{"formula": "anatase O2Ti", "case": "defect pair of an oxygen vacancy and a hydrogen interstitial", "xc": "HSE", "net spin moment (charge +3) [μB]": 0}
{"formula": "zinc-blende AsGa", "case": "defect pair of substitutional silicon on the arsenic site and substitutional silicon on the arsenic site", "xc": "HSE", "net spin moment (charge 0) [μB]": 0, "net spin moment (charge -1) [μB]": 1, "net spin moment (charge -2) [μB]": 0}
{"formula": "wurtzite GaN", "sg": "P63mc", "case": "Zn on Ga's site next to interstitial Li", "xc": "HSE", "net spin moment (charge 0) [μB]": 0}
{"formula": "MgO", "sg": "Fm-3m", "case": "Al on Mg's site next to N on O's site", "xc": "HSE", "net spin moment (charge +2) [μB]": 2, "net spin moment (charge +1) [μB]": 1, "net spin moment (charge 0) [μB]": 0}